DFT results

We ran BLYP on CdBe4S5 (R3m) and found that its hole effective mass m_h* harmonically averaged over directions is 0.738 m_0. We ran GGA-PBE on InGaO3 (R-3) (-0.8% uniaxial strain along [1-100]) (remark: doubtful) and found that its hole effective mass m_h* harmonically averaged over directions is 1.693 m_0 and its applied uniaxial stress (σ > 0 for tension) is -1.646 GPa. We ran r2SCAN+D4 on orthorhombic SrCaC2O6 (Pmc21) (+0.75% biaxial strain parallel to (001)) (remark: doubtful) and found that its hole effective mass m_h* harmonically averaged over directions is 3.904 m_0. When tetragonal ordered ZnS0.5Se0.5 (P-4m2) (+1.5% (001) biaxial strain, out-of-plane dimension fixed) is calculated with GGA-PBE, the hole effective mass m_h* harmonically averaged over directions is 0.280 m_0, the elastic strain energy is 3.654 meV per atom and the ⟨σ_∥⟩ (tension positive) is 1.950 GPa. We ran GGA-PBEsol on monoclinic ordered Sc0.6Al0.4N (C2/m) (+3% biaxial strain parallel to (100)) and found that its hole effective mass m_h* harmonically averaged over directions is 0.444 m_0 and its ⟨σ_∥⟩ (tension positive) is 12.83 GPa. When Ge3Si3N8 (P-6) (+1.5% biaxial strain in the (0001) plane) is calculated with optB88-vdW (remark: doubtful), the hole effective mass m_h* harmonically averaged over directions is 2.934 m_0. We ran PBE+D4 on trigonal Cs3Bi2Br9 (cesium bismuth bromide) (P-3m1) (uniaxial [1-100] strain of +1.5%) and found that its hole effective mass m_h* harmonically averaged over directions is 1.181 m_0. When Rb2AgInCl6 double perovskite (-0.5% biaxial strain parallel to (001)) is calculated with GGA-PBEsol (remark: doubtful), the hole effective mass m_h* harmonically averaged over directions is 0.592 m_0. When monoclinic GaAl2PAs2 (Cm) (-2.25% biaxial strain parallel to (001)) is calculated with GGA-PBEsol, the hole effective mass m_h* harmonically averaged over directions is 0.229 m_0, the elastic strain energy is 10.04 meV per atom and the ⟨σ_∥⟩ (tension positive) is -3.247 GPa. When monoclinic Y2HfZrO7 (Cm) is calculated with GGA-PBE, the hole effective mass m_h* harmonically averaged over directions is 1.737 m_0. We ran GGA-PBEsol on a sheet of Bi2Te3 (remark: doubtful: two programs disagree under PBEsol) and found that its hole effective mass m_h* harmonically averaged over directions is 0.614 m_0. We ran GGA-PBEsol on monoclinic BaHg2Si2Se7 (Pc) (+3% biaxial strain parallel to (001)) (remark: doubtful) and found that its hole effective mass m_h* harmonically averaged over directions is 1.087 m_0.